Crystal	Space group	Case	Method	Electron affinity [eV]
Hg2Zn3Se3Te2	R3m	(11-20) surface, 6.3 Å film	DFT (PBEsol)	4.09